Al$_5$As$_2$Sb$_3$ in R3m, rhombohedral, on the lattice of Ga5As2Sb3
functional: HSE12s
calculated band gap: 1.1 eV

arsenopyrite-type FeAsTe, -3% uniaxial strain along [010], other dimensions held
functional: N12
lowest ω$_{opt}$(Γ) (< 0 if imaginary): 101.9 cm⁻¹

AlPtY in P$\bar{6}$2m, hexagonal
functional: PET-OMAD-S (machine-learned potential)
V/N: 19 A^3/atom

BiZnCsF$_6$ in P312, trigonal
functional: DFT-HSE06
calculated E$_g$ (direct): 6.176 eV